1. Au2Ge7La4Ni6Si (I-42m), +2% biaxial strain parallel to (001): hybrid DFT (HSE06) density of states within about 0.4 eV of the Fermi level 0.378 states/eV per atom, mean in-plane stress, positive in tension 3.191 GPa
2. Cd2SnS3 (Immm): DFT-PBEsol elastic Debye temperature 282.4 K
3. BaCaIn2Rh4 (P2/m), +3.6% equibiaxial strain in (001), other strain components zero: PET-OMat-S (machine-learned potential) energy relative to the unstrained cell 26.63 meV/atom, mean in-plane stress, positive in tension 4.464 GPa
4. TaNiAgAl (F-43m): SevenNet-0 (machine-learned potential) formation energy 0.01 eV per atom
5. CoMnY (Pmma): DFT (r2SCAN) (remark: doubtful: a missing or small moment may come from starting with too little spin, or none) formation energy 0.24 eV per atom
6. HfZrMo4O16 (C2), +1% biaxial strain in the (001) plane: r2SCANh computed band gap 4.07 eV
7. Ti2NbMo3 (R-3m): PET-MAD-S 1.6 (machine-learned potential) volume 17.3 Å³ per atom
8. As2Br3Fe2N3 (P1), lattice fixed to that of Fe2P2N3Br3: rVV10 (remark: doubtful) hole mass (harmonic mean over directions) 1.313 m_e
9. MgSiBi2 (P4/mmm): optB88-vdW formation energy 0.28 eV per atom
10. Ru4FeGa5 (P4/mmm): DFT (r2SCAN) volume 13.4 Å³ per atom
11. BiCa2KO5 (Immm): AM05 (remark: doubtful) hole mass (harmonic mean over directions) 2.228 m_e
12. KNaNb2S6 (Cm): DFT-PBEsol mean distance from the S site to its first shell of neighbours 2.500 Å
13. AgAlSnO4 (I-4): MACE-MPA-0 (machine-learned potential) shear modulus (Hill average) 16.11 GPa, Young's modulus (Hill average) 43.00 GPa, elastic constant C11 66.21 GPa, elastic constant C12 25.54 GPa, elastic constant C13 36.53 GPa, elastic constant C33 61.06 GPa
14. BePb4S3Se2 (I4/mmm): DFT-PBEsol (remark: without LO-TO splitting) highest zone-center phonon frequency 670 cm⁻¹
15. Ti3Mo3C4 (P3m1): DFT-PBEsol density 6.652 g/cm³, mean distance to the nearest neighbour 2.079 Å, lattice constant a 3.052 Å, lattice constant c 14.83 Å, mean distance from the Mo site to its first shell of neighbours 2.162 Å
16. NaCdPbSb (F-43m): vdW-DF3-opt2 formation energy -0.10 eV per atom